Calculated properties

A suspended 0.65 nm diameter [001]-oriented nanowire of CuAl$_{2}$ (copper dialuminide) [#140] (11 atoms per repeat, as Al7Cu4) was studied in DFT (r2SCAN), where its fractional coordination loss 1 − ⟨Z⟩/Z$_{bulk}$ of the ideal cut (neighbors within 3.06 Å) equals 37 % and its share of atoms with fewer nearest neighbours than in the bulk (ideal cut) equals 100 %. Within DFT (r2SCAN), a suspended 0.64 nm diameter [100]-oriented nanowire of NiSi (nickel monosilicide) [#62] (14 atoms per repeat, as Ni7Si7) is found to have a fractional coordination loss 1 − ⟨Z⟩/Z$_{bulk}$ of the ideal cut (neighbors within 2.72 Å) of 33 % and a share of atoms with fewer nearest neighbours than in the bulk (ideal cut) of 93 %. A suspended 1.03 nm diameter [100]-oriented nanowire of Al (aluminum) [#225] (21 atoms per repeat) was studied in DFT (r2SCAN), where its fractional coordination loss 1 − ⟨Z⟩/Z$_{bulk}$ of the ideal cut (neighbors within 3.38 Å) equals 27 % and its share of atoms with fewer nearest neighbours than in the bulk (ideal cut) equals 76 %. Within DFT (r2SCAN), a suspended 1.52 nm diameter [100]-oriented nanowire of Nb (niobium metal) [#229] (33 atoms per repeat) is found to have a fractional coordination loss 1 − ⟨Z⟩/Z$_{bulk}$ of the ideal cut (neighbors within 3.45 Å) of 19 % and a share of atoms with fewer nearest neighbours than in the bulk (ideal cut) of 61 %. Within DFT (r2SCAN), a suspended 0.46 nm diameter [0001]-oriented nanowire of Os (osmium) [#194] (5 atoms per repeat) is found to have a fractional coordination loss 1 − ⟨Z⟩/Z$_{bulk}$ of the ideal cut (neighbors within 3.21 Å) of 60 % and a share of atoms with fewer nearest neighbours than in the bulk (ideal cut) of 100 %. Within DFT (r2SCAN), a suspended 0.63 nm diameter [110]-oriented nanowire of Ir (iridium) [#225] (6 atoms per repeat) is found to have a fractional coordination loss 1 − ⟨Z⟩/Z$_{bulk}$ of the ideal cut (neighbors within 3.27 Å) of 39 % and a share of atoms with fewer nearest neighbours than in the bulk (ideal cut) of 100 %. A suspended 0.59 nm diameter [100]-oriented nanowire of Co (cobalt) [#225] (9 atoms per repeat) was studied in DFT (PBEsol), where its fractional coordination loss 1 − ⟨Z⟩/Z$_{bulk}$ of the ideal cut (neighbors within 2.94 Å) equals 41 % and its share of atoms with fewer nearest neighbours than in the bulk (ideal cut) equals 89 %. A suspended 0.65 nm diameter [100]-oriented nanowire of Ta (tantalum metal) [#229] (6 atoms per repeat) was studied in DFT (r2SCAN), where its fractional coordination loss 1 − ⟨Z⟩/Z$_{bulk}$ of the ideal cut (neighbors within 3.44 Å) equals 43 % and its share of atoms with fewer nearest neighbours than in the bulk (ideal cut) equals 100 %. Within DFT (r2SCAN), a suspended 1.04 nm diameter [110]-oriented nanowire of Mo (molybdenum) [#229] (24 atoms per repeat) is found to have a fractional coordination loss 1 − ⟨Z⟩/Z$_{bulk}$ of the ideal cut (neighbors within 3.28 Å) of 27 % and a share of atoms with fewer nearest neighbours than in the bulk (ideal cut) of 75 %. A suspended 0.61 nm diameter [100]-oriented nanowire of NiSi$_{2}$ (nickel disilicide) [#225] (12 atoms per repeat, as Ni4Si8) was studied in DFT (r2SCAN), where its fractional coordination loss 1 − ⟨Z⟩/Z$_{bulk}$ of the ideal cut (neighbors within 2.8 Å) equals 36 % and its share of atoms with fewer nearest neighbours than in the bulk (ideal cut) equals 92 %. Within DFT (r2SCAN), a suspended 0.44 nm diameter [110]-oriented nanowire of Rh (rhodium metal) [#225] (3 atoms per repeat) is found to have a fractional coordination loss 1 − ⟨Z⟩/Z$_{bulk}$ of the ideal cut (neighbors within 3.23 Å) of 56 % and a share of atoms with fewer nearest neighbours than in the bulk (ideal cut) of 100 %. Within DFT (r2SCAN), a suspended 0.87 nm diameter [100]-oriented nanowire of Ag (elemental silver) [#225] (14 atoms per repeat) is found to have a fractional coordination loss 1 − ⟨Z⟩/Z$_{bulk}$ of the ideal cut (neighbors within 3.48 Å) of 33 % and a share of atoms with fewer nearest neighbours than in the bulk (ideal cut) of 86 %.